Calculated properties

Ta5WC6 (space group C2/m), Ge substituting for C (next to 4 Ta and 2 W), 1 in 18; r2SCAN+SOC; density of states within about 0.4 eV of the Fermi level 0.338 states/eV per atom
ZrV2B2 (space group I4/mmm), (100) surface, 8.5 Å film; GGA-PBEsol; mean distance to the nearest neighbour 2.099 Å; distance between the film's outermost nuclei 6.803 Å; shortest distance between two atoms 1.702 Å
intermetallic Pt3In8Ga (space group Pm-3m, cubic), Al replacing Pt, substituted fraction x = 1/6; HSE; substitution energy 2.3 eV
titanium gallium nitride (Ti3Ga2N) (space group P4132, cubic), (001)-oriented surface, 10.2 Å thick film; GGA-PBEsol; work function 3.8 eV
cubic antiperovskite Ca3GeO (space group Pm-3m, cubic), Ta replacing Ca, substituted fraction x = 1/24; GGA-PBEsol (remark: doubtful: the moment doesn't fit the electron count, so bands are partly filled on this k-mesh); net spin moment of the cell 2.25 μB; largest spin moment on one atom 0.955 μB
ordered Zr2.5Ti0.5Zn2(110) slab (space group P4/mmm, tetragonal), 9.2 Å thick film; GGA-PBEsol; density of states within about 0.2 eV of the Fermi level 1.011 states/eV per atom
Pb2GeBr6 (space group P-31m, trigonal), atomically thin sheet, 1-layer; HSE03; computed smallest direct gap 3.179 eV
intermetallic Ag4Sn(110) slab (space group I4/m, tetragonal), 13.8 Å thick film; HISS; computed band gap 0.0 eV
intermetallic Ti2Ni2Sn (space group P42/mnm, tetragonal); HSE; density of states within about 0.4 eV of the Fermi level 0.345 states/eV per atom
zirconium zinc indium carbide (Zr4ZnInC2) (space group P-6m2, hexagonal); HISS; density of states within about 0.4 eV of the Fermi level 0.379 states/eV per atom
Zn7S3Te4 (space group Imm2); r²SCAN; hole mass (harmonic mean over directions) 0.289 m_e
ordered HgSi0.5Ge0.5O3 (space group R-3, rhombohedral); PBEsol+D3; computed band gap 0.7 eV
VPt3S4Se4, sheet; HLE17 (remark: doubtful); ionization energy 7.2 eV
intermetallic MnFe2Ni2 (space group P4/mmm, tetragonal); GGA-PBEsol (remark: doubtful: it relaxed to a cell whose proportions differ from the given one's by over 8%); energy of formation 0.0 eV/atom
alpha-bismuth ferrite, Cl replacing O, substituted fraction x = 1/18; vdW-DF-cx (remark: doubtful: it includes the strain energy of another functional's geometry); substitution energy 2.3 eV
NbV4Fe5 (space group P4/mmm), (110) surface, 5.9 Å film; GGA-PBEsol (remark: doubtful); net moment 0.0 μB/atom
WNi7 (space group P-6m2); r²SCAN; lattice constant a 5.007 Å; lattice constant c 4.063 Å
ordered Cd0.2Zn0.8S0.4Te0.6 (space group Cm, monoclinic); HISS; mean electron mass 0.15 m_e
ZrCu3 (space group P63/mmc), (10-10) surface, 9.7 Å film; HSE; density of states within about 0.2 eV of the Fermi level 0.392 states/eV per atom
intermetallic VWSn(101) slab (space group I4/mmm, tetragonal), 12.5 Å thick film; vdW-DF3-opt1; work function 4.2 eV
MgRhIn2 (space group Cmcm), neutral Mg-on-Rh antisite, 24-atom cell; r²SCAN; mean outward shift of the defect site's first shell of neighbours 0.170 Å; largest shift of a host atom 0.365 Å
strontium tin germanide (Sr2SnGe2) (space group P4/mbm, tetragonal); r²SCAN; density of states within about 0.4 eV of the Fermi level 0.422 states/eV per atom
intermetallic Mg3Sc4Al(110) slab (space group P4/mmm, tetragonal), 12.3 Å thick film; vdW-DF2; density of states within about 0.2 eV of the Fermi level 1.328 states/eV per atom
Sr2PbO4-type cadmium stannate, C replacing O (5-fold site), substituted fraction x = 1/16; PBEsol+D3 (remark: doubtful: it includes the strain energy of another functional's geometry); substitution energy 7.6 eV